| compound | system | theory | remark | result |
|---|---|---|---|---|
| (001)-oriented monoclinic HfO2 on amorphous SiO2 | O vacancy (charge +2; 0.6 Å into the amorphous SiO2 from the interface; nearest its centre are O at 1.6 Å, Si at 1.8 Å and O at 1.9 Å) in a stack | PBEsol on HSE06 geometries | atoms' shifts narrowly missed their lab check; one small model of the interface; atoms move off their sites | initial-state O 1s binding-energy shift caused by the defect (one atom 1.6 Å from the defect's centre) 2.29 eV; initial-state Si 2p binding-energy shift caused by the defect (one atom 1.8 Å from the defect's centre) 1.51 eV; initial-state O 1s binding-energy shift caused by the defect (one atom 1.9 Å from the defect's centre) 0.77 eV; initial-state Hf 4f binding-energy shift caused by the defect (one atom 2.3 Å from the defect's centre) 0.75 eV; initial-state O 1s binding-energy shift caused by the defect (one atom 2.4 Å from the defect's centre) 0.94 eV; initial-state Si 2p binding-energy shift caused by the defect (one atom 2.5 Å from the defect's centre) 1.34 eV |
| a-SiO2-coated a-InGaZnO4 (model structure 2) | O vacancy with added H (charge +1; 0.1 Å into the amorphous SiO2 from the interface; nearest its centre are H at 0.0 Å, Si at 1.5 Å and O at 2.4 Å) in a stack | PBEsol on HSE06 geometries | atoms' shifts narrowly missed their lab check; one small model of the interface; includes a wider rearrangement of the stack | initial-state O 1s binding-energy shift caused by the defect (one atom 3.5 Å from the defect's centre) 0.26 eV; initial-state Zn 2p binding-energy shift caused by the defect (one atom 3.5 Å from the defect's centre) 0.67 eV; initial-state In 3d binding-energy shift caused by the defect (one atom 3.8 Å from the defect's centre) 0.26 eV; initial-state O 1s binding-energy shift caused by the defect (one atom 3.8 Å from the defect's centre) 0.21 eV |